crystal, space group, system, measured, method, net spin moment [μ_B/atom]
PdPtFeMn, P4mm, -, -, PBE, 0.00
VZrS2Se2, Pm, uniaxial [001] strain of -1%, -, PBE+D3(BJ), 0.18
PbHgMn4, P-6m2, -, -, PBEsol, 0.03
GaNi2Gd6, Immm, -, -, PBE+U, 4.97
Mn2AsPSe6, -, sheet, -, r²SCAN+rVV10, 0.80
PtMnSr3O6, R-3c, -, -, r2SCAN, 0.00
PtCoFe2, Pmmm, -, -, SCAN, 2.01
HfZrVTe6, P3m1, +1.5% uniaxial strain along [1-100], -, PBE, 0.14
VLiF4, I4_1/a, FM state, -, r2SCAN, 0.33
Ni, Fm-3m, spins alternating (111) planes, "Ni (fcc, Fm-3m): saturation moment per atom 0.6 μB", LDA, 0.00
PbFe4Si3, R3, -, -, revPBE, 0.52
MnTaB4, P6_3mc, opposite spins on successive (0001) layers, -, PBE, 0.00